Calculated properties

At the r2SCAN+D4 level, Cs2AuTlI6 in P4/mmm (at 8 GPa) shows a calculated electronic band gap of 0.0 eV. At the HSE06@PBE level, RbCaBr$_{2}$I in Pmma, #51 (uniaxial strain ε = -1.2% along [001]) shows a calculated minimum direct energy gap of 4.469 eV. At the PET-OMat-S (machine-learned potential) level, Mg$_{3}$ScAg$_{4}$ in Im-3m, #229 shows a formation energy of -0.2 eV atom⁻¹. At the PET-OMAD-S (machine-learned potential) level, CoIn3 in P42/mnm (+1.5% biaxial strain in the (001) plane, other dimensions held) shows an energy relative to the unstrained structure of 5.290 meV per atom and an average of the two in-plane principal stresses (tension taken as positive) of 2.717 GPa. According to LAK, PdCo$_{2}$RuGe$_{2}$ in P-6m2, #187 has a total magnetic moment per atom of 0.7 Bohr magnetons per atom. According to PET-OMAD-S (machine-learned potential), SnSi$_{5}$ in P3m1, #156 has a min. optical phonon freq. at Γ (imag. as negative) of 57.85 cm^-1. According to r²SCAN, WAl$_{5}$ in P6$_{3}$22, #182 (uniaxial strain ε = +0.8% along [0001]) has an a-axis length of 4.858 Å, a c-axis lattice parameter of 8.897 Å, a density of 5.823 g cm⁻³, an average distance from each atom to its closest neighbor of 2.748 Å, a smallest first-neighbour distance of aluminum of 2.746 Å and a maximum first-shell Al–neighbour separation r$_{max}$ of 2.836 Å. In experiments on unstrained WAl5 (δ, hexagonal, P63), the density is 5.71 g/cm³ (X-ray). According to GW (G₀W₀@PBE), 2H-SiC in P63mc (started as wurtzite) has a calculated minimum direct energy gap of 4.941 eV. In the lab, SiC (cubic, F-43m) shows a smallest direct gap of 6.0 eV (300 K).